Calculated properties

| crystal | space group | system | method | ΔE$_{ads}$ of undissociated H$_{2}$ at the RPBE level [eV] |
|---|---|---|---|---|
| LaNi$_{2}$Ga$_{5}$ | Immm | (103) face | RPBE | -0.14 |
| HoCr$_{4}$Al$_{8}$ | I4/mmm | (100) face | RPBE | -0.32 |